r2SCAN with HSE06 band edges run on Pb₃ZrTi₂O₉ (Pmm2, orthorhombic), europium dopant on a lead site (Eu(Pb)), site 1a at 0 0 0 finished: zero-phonon line for electron capture in charge state +1 = 1.71 eV
r2SCAN with spin–orbit coupling run on Mn₂Pd₉Zn (P4/mmm, tetragonal) finished: manganese orbital moment m_orb for S ∥ c = 0.013 μ_B, Mn orbital magnetic moment (spin quantization axis along a) = 0.014 μ_B
r2SCAN meta-GGA run on Ca₃Ir₂Zn (R3̄c, rhombohedral) finished: Ir NQCC (absolute value) = 395 MHz, highest Ir NQR frequency = 197 MHz
r2SCAN meta-GGA run on IrCuGe₄ (I4/mcm, tetragonal) finished: electric field gradient (EFG) V_zz at iridium nuclei = -0.72 ×10²¹ V/m², (V_xx − V_yy)/V_zz at the Ir site = 0.00, Ir NQCC (absolute value) = 14.2 MHz, highest Ir NQR frequency = 7.11 MHz
r2SCAN meta-GGA run on Sc₇Te (Cmcm, orthorhombic) finished: electric field gradient (EFG) V_zz at tellurium nuclei = -13.9 ×10²¹ V/m², (V_xx − V_yy)/V_zz at the Te site = 0.69
r2SCAN with spin–orbit coupling run on MnRu₃Si₂ (P4/mmm, tetragonal) finished: orbital magnetic moment of manganese with spins along [1 1̄ 0] = 0.018 μ_B, manganese orbital moment m_orb for S ∥ c = 0.018 μ_B
r2SCAN with spin–orbit coupling run on VCo3Ni12 (P4/mmm) finished: magneto-crystalline anisotropy energy density K_MCA = -0.37 MJ/m³, E_MAE = -0.039 meV per magnetic atom
r2SCAN+rVV10 run on YAsS₃ (Ama2, orthorhombic) finished: root-mean-square displacement of Y along one axis at 0 K = 0.042 angstrom, root-mean-square displacement of As along one axis at 0 K = 0.048 angstrom, root-mean-square displacement of S along one axis at 0 K = 0.061 angstrom
r2SCAN with spin–orbit coupling run on V₈Ga₃ (C2/m, monoclinic) finished: E_MAE = 0.012 meV per magnetic atom
r2SCAN meta-GGA run on Tl2Mn2VSe4 (C2/m) finished: Néel temperature T_N = 311 K
r2SCAN meta-GGA run on TaPt₉In₂ (P4/mmm, tetragonal), neutral indium-site vacancy (V(In)), In-rich (remark: ends as Ta on In's site beside a vacancy of Ta) finished: defect formation enthalpy ΔH_f = 2.25 eV
r2SCAN+rVV10 run on I41md NbAs(001) on I41/amd Mo2N(001) (remark: the work of separation and contact potential missed their lab checks) finished: work per unit area to separate the interface into two free surfaces = 2.05 J m-2, interfacial contact potential = 0.68 eV